DFT results

Task: estimate the RPBE//PBE0-D3(BJ) result for the gas-phase reaction SiI3OCH3 → SiI2OCH3 + I.
Answer: reaction enthalpy at 298 K 242.4 kJ/mol

Task: estimate the ωB97M-V//ωB97X-D3(BJ) result for the gas-phase ligand exchange Ru(CH3)Cp(CO)2 + BH3 → RuHCp(CO)2 + BH2CH3 (remark: not checked against measurements).
Answer: reaction enthalpy at 298 K -85.7 kJ/mol, Gibbs energy of reaction at 100 °C and 1 bar -95.7 kJ/mol, Gibbs energy of reaction at 200 °C and 1 bar -98.4 kJ/mol, Gibbs energy of reaction at 300 °C and 1 bar -101.0 kJ/mol and Gibbs energy of reaction at 400 °C and 1 bar -103.6 kJ/mol

Task: estimate the PBE0-D3(BJ)//ωB97X-D3(BJ) result for HfCl<sub>4</sub> + SiHCl<sub>3</sub> → Hf(SiCl<sub>3</sub>)Cl<sub>3</sub> + HCl (silylation, gas phase) (remark: not checked against measurements).
Answer: reaction enthalpy at 298 K 184.3 kJ/mol

Task: estimate the CCSD(T)//PBE0-D3(BJ) result for the gas-phase reaction TaF4(OtBu) → TaF4(OH) + Me2C=CH2 (remark: not checked against measurements).
Answer: reaction enthalpy at 298 K 88.4 kJ/mol

Task: estimate the optB88-vdW//PBE0-D3(BJ) result for the gas-phase reaction CH3C(CH2)NC(CH3)NC(CH3)CH3 → CH3C(CH2)NCCH3 + CH3C(CH3)N (remark: not checked against measurements).
Answer: reaction enthalpy at 298 K 317.1 kJ/mol

Task: estimate the PBE0-D3(BJ)//ωB97X-D3(BJ) result for the gas-phase ligand exchange Pt(MeCp)(CH3)3 + BH3 → PtH(MeCp)(CH3)2 + BH2CH3 (remark: not checked against measurements).
Answer: reaction enthalpy at 298 K -74.0 kJ/mol

Q: What does ωB97M(2)//PBE0-D3(BJ) give for the gas-phase reaction Zr(OiPr)4 + NH3 → Zr(NH2)(OiPr)3 + iPrOH (remark: not checked against measurements)?
A: The reaction enthalpy at 298 K is 82.3 kJ/mol.

Task: estimate the PBE0-D3(BJ)//ωB97X-D3(BJ) result for the gas-phase abstraction VOCl3 + H → VOCl2 + HCl (remark: the same calculation in ωB97M-V missed its lab check on transition metals' reaction enthalpies).
Answer: reaction enthalpy at 298 K -114.5 kJ/mol

Task: estimate the PBE0-D3(BJ) result for the gas-phase reaction MoF6 + H2O → MoF5(OH) + HF (remark: not checked against measurements).
Answer: reaction enthalpy at 298 K 10.8 kJ/mol and reaction entropy at 298 K and 1 bar 19 J/(mol K)

Task: estimate the RPBE//PBE0-D3(BJ) result for the gas-phase reaction C6H6 → cyclo[CCHCHCHCHCH] + H.
Answer: reaction enthalpy at 298 K 440.9 kJ/mol

Task: estimate the PW6B95-D3(BJ)//ωB97X-D3(BJ) (ωB97X-V for some structures) result for the gas-phase oxidative addition Ru(cymene) + SiH2Cl2 → Ru(SiH2Cl)(cymene)Cl (cymene: p-cymene) (remark: the same calculation in ωB97M-V missed its lab check on transition metals' reaction enthalpies).
Answer: reaction enthalpy at 298 K -220.7 kJ/mol

Q: What does PBE0-D3(BJ)//ωB97X-D3(BJ) give for the gas-phase reaction Si(CH3)2(N(CH3)2)2 + Si(NH2)(OSiH3)3 → Si(CH3)2(N(CH3)2)(NHSi(OSiH3)3) + HN(CH3)2 (second reactant: a molecular model of an amino group on oxide; surface modeled: silicon oxynitride) (remark: not checked against measurements)?
A: The reaction enthalpy at 298 K is -28.6 kJ/mol.

Q: What does CCSD(T)//PBE0-D3(BJ) give for the gas-phase reaction SiCl3(NHMe) → SiHCl3 + HN=CH2 (remark: not checked against measurements)?
A: The reaction enthalpy at 298 K is 177.1 kJ/mol.

Q: What does RPBE//PBE0-D3(BJ) give for the gas-phase reaction Si(CH3)3(OCH(CH2N(CH3)2)(CH3)) → CH3N(CH3)CH2CHCH2 + Si(CH3)3(OH) (remark: not checked against measurements)?
A: The reaction enthalpy at 298 K is 11.6 kJ/mol.

Q: What does CCSD(T)//PBE0-D3(BJ) give for the gas-phase reaction Pt(CH2CHCH2)2 → PtH(CH2CHCH2) + CH2CCH2 (remark: not checked against measurements)?
A: The reaction enthalpy at 298 K is 270.4 kJ/mol.

Q: What does rev-vdW-DF2//PBE0-D3(BJ) give for the gas-phase reaction SiCl3OCH3 → SiCl3O + CH3 (remark: not checked against measurements)?
A: The reaction enthalpy at 298 K is 401.1 kJ/mol.

Q: What does PBE0-D3(BJ) give for the gas-phase reaction Ta(NtBu)Et3 → Ta(NtBu)HEt2 + C2H4 (remark: not checked against measurements)?
A: The reaction enthalpy at 298 K is 134.7 kJ/mol and the reaction entropy at 298 K and 1 bar is 137 J/(mol K).

Q: What does r²SCAN-D4//ωB97X-D3(BJ) give for the gas-phase reaction SiCl(CH3)3 + SiH(OSiH3)3 → SiH(CH3)3 + SiCl(OSiH3)3 (second reactant: a molecular model of a hydride; surface modeled: silica) (remark: not checked against measurements)?
A: The reaction enthalpy at 298 K is 7.9 kJ/mol.

Q: What does CCSD(T)//ωB97X-D3(BJ) give for SiH<sub>3</sub>N(CH<sub>3</sub>)<sub>2</sub> + SiHCl<sub>3</sub> → SiH<sub>3</sub>SiCl<sub>3</sub> + HN(CH<sub>3</sub>)<sub>2</sub> (silylation, gas phase) (remark: not checked against measurements)?
A: The reaction enthalpy at 298 K is 48.4 kJ/mol.

Task: estimate the r²SCAN-D4//PBE0-D3(BJ) result for the gas-phase reaction Sn(OEt)2 → SnH(OEt) + MeCHO (remark: not checked against measurements).
Answer: reaction enthalpy at 298 K 157.5 kJ/mol

Task: estimate the ωB97M(2)//PBE0-D3(BJ) result for the gas-phase reaction GaMe2(NMe2) → GaHMe2 + MeN=CH2 (remark: not checked against measurements).
Answer: reaction enthalpy at 298 K 147.1 kJ/mol

Q: What does PBE0-D3(BJ)//ωB97X-D3(BJ) give for gas-phase ligand exchange between GeCl<sub>4</sub> and SiH<sub>2</sub>Cl<sub>2</sub> to form GeHCl<sub>3</sub> and SiHCl<sub>3</sub> (remark: not checked against measurements)?
A: The reaction enthalpy at 298 K is -35.0 kJ/mol.

Task: estimate the ωB97M-V//PBE0-D3(BJ) result for the gas-phase reaction BiH2(SiMe3) → BiH + SiHMe3 (remark: not checked against measurements; spin-orbit coupling is treated only roughly).
Answer: reaction enthalpy at 298 K 37.8 kJ/mol, Gibbs energy of reaction at 298 K and 1 bar 2 kJ/mol, Gibbs energy of reaction at 500 K and 1 bar -24 kJ/mol and Gibbs energy of reaction at 700 K and 1 bar -48 kJ/mol

Task: estimate the PW6B95-D3(BJ)//ωB97X-D3(BJ) result for the gas-phase reaction WCl5 + SiH(OSiH3)3 → W(Si(OSiH3)3)Cl4 + HCl (second reactant: a molecular model of a hydride; surface modeled: silica) (remark: not checked against measurements; the new group bends back onto the metal, which a surface may not allow; strong spin-orbit coupling is left out).
Answer: reaction enthalpy at 298 K 52.3 kJ/mol

Task: estimate the PBE0-D3(BJ)//ωB97X-D3(BJ) result for the gas-phase reaction Hf(CH3)2Cp2 + Si(OH)(OSiH3)3 → Hf(OSi(OSiH3)3)(CH3)Cp2 + CH4 (second reactant: a molecular model of a lone silanol; surface modeled: silica) (remark: not checked against measurements).
Answer: reaction enthalpy at 298 K -206.9 kJ/mol

Task: estimate the PBE0-D3(BJ)//ωB97X-D3(BJ) result for the gas-phase protolysis ZnCl2 + CH3OH → Zn(CH3O)Cl + HCl.
Answer: reaction enthalpy at 298 K 96.4 kJ/mol

Q: What does PBE0-D3(BJ)//ωB97X-D3(BJ) give for the formation of RhH<sub>2</sub>(OH)(CO)<sub>3</sub> from RhH(CO)<sub>3</sub> and H<sub>2</sub>O by gas-phase oxidative addition (remark: the same calculation in ωB97M-V missed its lab check on transition metals' reaction enthalpies; a species has a lower, rearranged form)?
A: The reaction enthalpy at 298 K is 89.1 kJ/mol.

Q: What does ωB97M(2)//PBE0-D3(BJ) give for the gas-phase reaction Hf(NMe2)3(NEtMe) → HfH(NMe2)3 + MeN=CHMe (remark: not checked against measurements)?
A: The reaction enthalpy at 298 K is 175.3 kJ/mol.

Q: What does ωB97M-V//PBE0-D3(BJ) give for the gas-phase reaction Ru(allyl)2(cod) + NH3 → Ru(allyl)(NH2)(cod) + propene (cod: 1,5-cyclooctadiene) (remark: not checked against measurements)?
A: The reaction enthalpy at 298 K is 94.9 kJ/mol, the Gibbs energy of reaction at 298 K and 1 bar is 78 kJ/mol, the Gibbs energy of reaction at 500 K and 1 bar is 67 kJ/mol and the Gibbs energy of reaction at 700 K and 1 bar is 57 kJ/mol.

Q: What does optB88-vdW//PBE0-D3(BJ) give for the gas-phase reaction cyclo[CH2CH2CH2CH2CH2CH2] → cyclo[CH2CH2CH2CH2CHCH] + H2 (remark: not checked against measurements)?
A: The reaction enthalpy at 298 K is 105.1 kJ/mol.

Task: estimate the ωB97M-V//PBE0-D3(BJ) result for the gas-phase reaction In(OMe) → InH + HCHO (remark: not checked against measurements).
Answer: reaction enthalpy at 298 K 180.8 kJ/mol, Gibbs energy of reaction at 298 K and 1 bar 145 kJ/mol, Gibbs energy of reaction at 500 K and 1 bar 119 kJ/mol and Gibbs energy of reaction at 700 K and 1 bar 92 kJ/mol

Q: What does r²SCAN-D4//ωB97X-D3(BJ) give for the gas-phase abstraction Ni(acac)2 + CH3 → Ni(CH3C(O)CHC(CH2)O)(acac) + CH4 (acac: acetylacetonate) (remark: the same calculation in ωB97M-V missed its lab check on transition metals' reaction enthalpies; a ground state's spin is unsure)?
A: The reaction enthalpy at 298 K is -50.5 kJ/mol.